## AgF₃ (#14)
HSE06 results
theoretical band gap: 1.57 eV

## V₃Ni₉Cu₄ (#11)
r2SCAN results
theoretical band gap: 0.00 eV

## Ca2LaYGa2O8 (Pmc21)
HSE06 results
theoretical band gap: 5.64 eV

## BaTa₂O₆ (#63)
DD-r²SCANH with spin-orbit coupling results
theoretical band gap: 5.35 eV
lab value: BaTa2O6 (orthorhombic): band gap = 4.1 eV

## pyrochlore Ca₂Ta₂O₇
HSE06 results
theoretical band gap: 3.85 eV

## LiAlSnF8 (P-1)
HSE06 results
theoretical band gap: 7.16 eV

## Ra₄CuAsS₃ (#164)
HSE06 results
theoretical band gap: 1.07 eV

## Au₃Ti₆N₄ (#162)
r2SCAN results
theoretical band gap: 0.00 eV

## LaAgOS (#129)
DD-RSH-CAM with spin-orbit coupling results
theoretical band gap: 2.80 eV

## In₂MoO₆ (#136)
G0W0 with spin-orbit coupling results
theoretical band gap: 2.40 eV

## Al₄Sb₂Te₂Se (#9)
HSE06 results
theoretical band gap: 2.00 eV

## BiV₂Te₃I (#156)
HSE06 results
theoretical band gap: 1.67 eV